First-principles data

## half-Heusler MgPtSb
RPBE + Boltzmann transport results
remark: the same calculation in r2SCAN missed its lab check
electron mean free path λ at 295 K, from the ρλ product and the phonon-limited resistivity: 8.09 nm
current-weighted electron mean free path at 295 K: 8.69 nm

## Heusler Ni2HfAl (Fm-3m, no. 225)
PBEsol + Boltzmann transport results
remark: the same calculation in r2SCAN missed its lab check; the mean free path is too short for Boltzmann transport to be reliable
electron mean free path λ at 295 K, from the ρλ product and the phonon-limited resistivity: 2.60 nm
current-weighted electron mean free path at 295 K: 3.07 nm

## YAu2Si2 (I4/mmm, no. 139)
r2SCAN + Boltzmann transport results
remark: this method missed its lab check
electron mean free path λ along a at 295 K, from the ρλ product and the phonon-limited resistivity: 9.71 nm
c-axis electron mean free path at 295 K, ρλ/ρ_ph: 8.84 nm
λ_e along a (current-weighted, T = 295 K): 10.4 nm
current-weighted electron mean free path along the c axis at 295 K: 9.23 nm

## WAlB (Cmcm)
r2SCAN + Boltzmann transport results
remark: this method missed its lab check
electron mean free path λ along a at 295 K, from the ρλ product and the phonon-limited resistivity: 12.0 nm
electron mean free path λ along b at 295 K, from the ρλ product and the phonon-limited resistivity: 9.52 nm
c-axis electron mean free path at 295 K, ρλ/ρ_ph: 11.9 nm
λ_e along a (current-weighted, T = 295 K): 13.8 nm
current-weighted electron mean free path along the b axis at 295 K: 10.5 nm
current-weighted electron mean free path along the c axis at 295 K: 13.9 nm

## FeB-type titanium monosilicide (Pnma, no. 62)
PBEsol + Boltzmann transport results
remark: the same calculation in r2SCAN missed its lab check
electron mean free path λ along a at 295 K, from the ρλ product and the phonon-limited resistivity: 15.8 nm
electron mean free path λ along b at 295 K, from the ρλ product and the phonon-limited resistivity: 14.7 nm
c-axis electron mean free path at 295 K, ρλ/ρ_ph: 16.0 nm
λ_e along a (current-weighted, T = 295 K): 16.7 nm
current-weighted electron mean free path along the b axis at 295 K: 15.7 nm
current-weighted electron mean free path along the c axis at 295 K: 17.1 nm

## LiRuGa2 (Fm-3m, no. 225)
r2SCAN + Boltzmann transport results
remark: this method missed its lab check
electron mean free path λ at 295 K, from the ρλ product and the phonon-limited resistivity: 3.77 nm
current-weighted electron mean free path at 295 K: 4.17 nm

## L12 NbRh3
RPBE + Boltzmann transport results
remark: the same calculation in r2SCAN missed its lab check
electron mean free path λ at 295 K, from the ρλ product and the phonon-limited resistivity: 9.83 nm
current-weighted electron mean free path at 295 K: 11.7 nm

## PtAg3 (Pm-3m, no. 221)
PBEsol + Boltzmann transport results
remark: the same calculation in r2SCAN missed its lab check
electron mean free path λ at 295 K, from the ρλ product and the phonon-limited resistivity: 35.8 nm
current-weighted electron mean free path at 295 K: 39.4 nm

## Heusler Ni2ScAl
PBEsol + Boltzmann transport results
remark: the same calculation in r2SCAN missed its lab check
electron mean free path λ at 295 K, from the ρλ product and the phonon-limited resistivity: 6.86 nm
current-weighted electron mean free path at 295 K: 7.41 nm

## YMgCu4 (F-43m, no. 216)
r2SCAN+SOC + Boltzmann transport results
remark: the same calculation in r2SCAN missed its lab check
electron mean free path λ at 295 K, from the ρλ product and the phonon-limited resistivity: 9.89 nm
current-weighted electron mean free path at 295 K: 10.7 nm

## PdAl2 (Fm-3m, no. 225)
r2SCAN+SOC + Boltzmann transport results
remark: the same calculation in r2SCAN missed its lab check
electron mean free path λ at 295 K, from the ρλ product and the phonon-limited resistivity: 12.4 nm
current-weighted electron mean free path at 295 K: 13.1 nm

## Pd2Be (I4/mmm, no. 139)
r2SCAN + Boltzmann transport results
remark: this method missed its lab check
electron mean free path λ along a at 295 K, from the ρλ product and the phonon-limited resistivity: 29.7 nm
c-axis electron mean free path at 295 K, ρλ/ρ_ph: 21.0 nm
λ_e along a (current-weighted, T = 295 K): 32.5 nm
current-weighted electron mean free path along the c axis at 295 K: 22.6 nm